We ran rev-vdW-DF2 on AlH3I adsorbed on the Cu(111) surface (remark: a bond is so stretched that an adsorbate may be little more than its pieces; some starts fell apart, so it may be short-lived) and found that its shortest bond from adsorbate Al to surface Cu is 2.42 Å, its shortest bond from adsorbate H to surface Cu is 1.64 Å, its shortest bond from adsorbate I to surface Cu is 2.83 Å, its longest Al-H bond length within the adsorbate is 1.76 Å and its Al-I bond length within the adsorbate is 2.79 Å.